oxygen interstitial in low-density a-InGaZnO$_4$ with a density of 5.24 g cm⁻³ by HSE06 (relaxed in HSE06) (remark: a learned potential made the glass; not checked against measurements, and a related check on crystals missed) => standard deviation over sites of the effective correlation energy U 0.37 eV